A neutral As vacancy in Ba4Au2AsP (space group P2/m) (32-atom cell, from the pure elements) was studied in AM05 (remark: doubtful: it includes the strain energy of another functional's geometry), where its formation energy equals 2.9 eV.

a (11-20)-oriented rhombohedral Ti2SnN surface (space group R3m) (7.7 Å film) was studied in LDA, where its density of states within about 0.2 eV of the Fermi level equals 0.664 states/eV per atom.

Within PBEsol, a (100)-oriented tetragonal zirconium titanate surface (space group P-42_1m) (11.8 Å film) is found to have a mean distance to the nearest neighbour of 1.912 Å, a distance between the film's outermost nuclei of 11.49 Å and a shortest distance between two atoms of 1.814 Å.

Within v2-sregTM, the (010) surface of FeAsTe (space group P21/c) (6.0 Å film) is found to have an ionization energy of 5.1 eV.

Within TASK, rhombohedral NaAlSnPbO6 (space group R3) (remark: doubtful) is found to have a hole mass (harmonic mean over directions) of 3.541 m_e.

Within r2SCAN, NbMo6 (space group R-3m) is found to have a volume of 16 Å³ per atom.

Within r2SCAN, a carbon-for-phosphorus substitution (C(P)) in orthorhombic CuPS (space group Pnma) (1 in 8) is found to have a density of states within about 0.4 eV of the Fermi level of 0.210 states/eV per atom.

The (10-10) surface of Hf2AlN MAX phase (space group P63/mmc) (13.7 Å film) was studied in HSEsol (remark: doubtful: it includes the strain energy of another functional's geometry), where its surface energy equals 2.8 J/m².

A (110)-oriented slab of Ir2Co2NiAl5 (about 8 Å thick ({101} on the underlying tetragonal axes), with Ag for the outermost Al) was studied in r2SCAN, where its density of states within about 0.2 eV of the Fermi level equals 0.407 states/eV per atom, its spin polarisation near the Fermi level equals -5.23 % and its largest spin moment on one atom equals 1.612 μB.

Within PBEsol, a neutral selenium vacancy (V(Se)) in rhombohedral CdZn2S2Se (space group R3m) (24-atom cell) is found to have a theoretical widest gap near the Fermi level of 1.421 eV and a theoretical gap between filled and empty levels of 1.421 eV.

Within vdW-DF, rhombohedral ScAl2GaO6 (space group R3) is found to have a volume of 10 Å³ per atom.

trigonal BaPb2S3 (space group P-3m1) was studied in DSH, where its theoretical widest gap near the Fermi level equals 1.937 eV and its theoretical gap between filled and empty levels equals 1.937 eV.

Within PBEsol, orthorhombic Mn4CoNi3 (space group Fmm2) (remark: not the ground state; doubtful) is found to have a density of 9.267 g/cm³, a mean distance to the nearest neighbour of 2.378 Å, a lattice constant a of 4.819 Å, a lattice constant b of 7.843 Å, a lattice constant c of 8.625 Å and a mean distance from Co to its 12 nearest neighbours of 2.432 Å.

cubic Ba2MgH6 (space group Fm-3m) was studied in HSE06, where its theoretical widest gap near the Fermi level equals 3.349 eV and its theoretical gap between filled and empty levels equals 3.349 eV.

a (110)-oriented tetragonal In2SbSe surface (space group P4/mmm) (11.9 Å film) was studied in r2SCAN+D4+SOC, where its theoretical band gap equals 0.0 eV.

a (10-10)-oriented rhombohedral PtNi3 surface (space group R-3m) (4.5 Å film) was studied in r2SCAN, where its density of states within about 0.2 eV of the Fermi level equals 0.902 states/eV per atom, its spin polarisation near the Fermi level equals -62.48 % and its largest spin moment on one atom equals 1.110 μB.